Computed values

Task: estimate the r2SCAN+rVV10 result for Al-for-Hf substitution at the (010)-plane 180° ferroelectric domain wall in o-phase (Pca2_1) Hf0.5Zr0.5O2 (tetragonal pattern conserved, polar layers in registry, cation order in alternating planes along c, ε_biax = -1% perpendicular to the polar axis, q = -1, defect at (0, 0, 0) in fractional coordinates of the non-polar parent cell, 53 Å² of wall per defect) (remark: not checked against measurements; uncorrected for its images' field, which can attract the wall).
Answer: size of its energy difference between the two domains 0.000 eV

Task: estimate the PBEsol on r2SCAN+rVV10 geometries result for La in place of Hf at the 180° domain wall on (010) in polar orthorhombic (Pca21) Hf0.5Zr0.5O2 (with the tetragonal pattern kept and the polar layers in register, cations ordered in planes that alternate along c, at -2% biaxial strain across the polar axis, charge -1, defect at (0, 0, 0) of the non-polar parent's cell, one defect per 53 Å² of wall) (remark: not checked against measurements; uncorrected for its images' field, which can attract the wall).
Answer: size of its energy difference between the two domains 0.005 eV